We ran transition-state theory on CCSD(T)//PBE0-D3(BJ) on the gas-phase reaction TaCl4(NiPr2) → TaCl4(NHiPr) + propene (remark: not checked against measurements) and found that its log10[k∞(200 °C)/s⁻¹] is -7.9, its log10[k∞(300 °C)/s⁻¹] is -4.1 and its log10[k∞(400 °C)/s⁻¹] is -1.3.

When the gas-phase reaction AsH2(NHMe) → AsH + MeNH2 is calculated with transition-state theory on ωB97M(2)//PBE0-D3(BJ) (remark: not checked against measurements; the products need a change of spin), the log10[k∞(200 °C)/s⁻¹] is -8.1, the log10[k∞(300 °C)/s⁻¹] is -4.4 and the log10[k∞(400 °C)/s⁻¹] is -1.7.

When the gas-phase reaction ZnMe(iPr) → ZnHMe + propene is calculated with transition-state theory on CCSD(T)//PBE0-D3(BJ) (remark: not checked against measurements), the log10[k∞(200 °C)/s⁻¹] is -8.1, the log10[k∞(300 °C)/s⁻¹] is -4.3 and the log10[k∞(400 °C)/s⁻¹] is -1.7.

We ran transition-state theory on r2SCAN-D4//PBE0-D3(BJ) on the gas-phase reaction Ti(NHMe)(NMe2)3 → TiH(NMe2)3 + HN=CH2 (remark: not checked against measurements) and found that its log10[k∞(200 °C)/s⁻¹] is -11.1, its log10[k∞(300 °C)/s⁻¹] is -6.9 and its log10[k∞(400 °C)/s⁻¹] is -3.9.

When the gas-phase reaction PH2(NiPr2) → PH + HNiPr2 is calculated with transition-state theory on ωB97M(2)//PBE0-D3(BJ) (remark: not checked against measurements; the products need a change of spin), the log10[k∞(200 °C)/s⁻¹] is -10.6, the log10[k∞(300 °C)/s⁻¹] is -6.4 and the log10[k∞(400 °C)/s⁻¹] is -3.4.

We ran transition-state theory on CCSD(T)//PBE0-D3(BJ) on the gas-phase reaction TaCl4(NEtMe) → TaHCl4 + MeN=CHMe (remark: not checked against measurements; the saddle lies below the separated products) and found that its log10[k∞(200 °C)/s⁻¹] is -5.1, its log10[k∞(300 °C)/s⁻¹] is -2.0 and its log10[k∞(400 °C)/s⁻¹] is 0.3.

When the gas-phase reaction V(tBu)4 → VH(tBu)3 + Me2C=CH2 is calculated with transition-state theory on ωB97M(2)//PBE0-D3(BJ) (remark: not checked against measurements), the log10[k∞(200 °C)/s⁻¹] is -1.2, the log10[k∞(300 °C)/s⁻¹] is 1.1 and the log10[k∞(400 °C)/s⁻¹] is 2.7.

When the gas-phase reaction B(NiPr2)3 → BH(NiPr2)2 + iPrN=CMe2 is calculated with transition-state theory on r2SCAN-D4//PBE0-D3(BJ) (remark: not checked against measurements), the log10[k∞(200 °C)/s⁻¹] is -12.8, the log10[k∞(300 °C)/s⁻¹] is -8.1 and the log10[k∞(400 °C)/s⁻¹] is -4.8.